{"compound": "orthorhombic CoNi2Bi2S2 (1 0 1) surface", "space_group": "No. 24", "method": "PET-MAD, on structures that it relaxed and DFT didn't", "remark": "on the second side of (101), next to Co", "activation energy for dissociative chemisorption of H2(g) (ML potential energies and geometries) [eV]": 0.60, "H2 dissociation barrier from the adsorbed state, with energies and relaxed structures from a machine-learned interatomic potential [eV]": 1.02, "E_TS for H2 dissociation (relaxed and evaluated with an ML potential) [eV]": 0.60}
{"compound": "orthorhombic BaAcSiO3N (1 0 1) surface", "space_group": "No. 62", "method": "PET-MAD, on structures that it relaxed and DFT didn't", "remark": "on (101), next to Ac and Ba", "activation energy for dissociative chemisorption of H2(g) (ML potential energies and geometries) [eV]": 0.04, "H2 dissociation barrier from the adsorbed state, with energies and relaxed structures from a machine-learned interatomic potential [eV]": 0.34, "E_TS for H2 dissociation (relaxed and evaluated with an ML potential) [eV]": 0.04}
{"compound": "full-Heusler Ni2MnSn (1 1 0) surface", "method": "PET-MAD, on structures that it relaxed and DFT didn't", "remark": "on (110), with the saddle 0.94 eV below the gas", "activation energy for dissociative chemisorption of H2(g) (ML potential energies and geometries) [eV]": 0.00}
{"compound": "monoclinic V4CoNi3Cu4 (0 0 1) surface", "space_group": "No. 10", "method": "PET-MAD, on structures that it relaxed and DFT didn't", "remark": "on (001), next to Cu", "activation energy for dissociative chemisorption of H2(g) (ML potential energies and geometries) [eV]": 0.38, "E_TS for H2 dissociation (relaxed and evaluated with an ML potential) [eV]": 0.38, "MLIP energy of adjacent coadsorbed H2 fragments (MLIP-relaxed structures) [eV]": -0.24}
{"compound": "CaNi35Zn44", "space_group": "P-1", "system": "(001) surface", "method": "PET-MAD, on structures that it relaxed and DFT didn't", "remark": "on the second side of (001), next to Ca and Zn", "activation energy for dissociative chemisorption of H2(g) (ML potential energies and geometries) [eV]": 0.76, "E_TS for H2 dissociation (relaxed and evaluated with an ML potential) [eV]": 0.76, "MLIP energy of adjacent coadsorbed H2 fragments (MLIP-relaxed structures) [eV]": -0.52}
{"compound": "monoclinic Sc3Mn18Sn19 (0 0 1) surface", "space_group": "No. 12", "method": "PET-MAD, on structures that it relaxed and DFT didn't", "remark": "on the second side of (001), nearest to Mn and Sn", "activation energy for dissociative chemisorption of H2(g) (ML potential energies and geometries) [eV]": 0.56, "E_TS for H2 dissociation (relaxed and evaluated with an ML potential) [eV]": 0.56}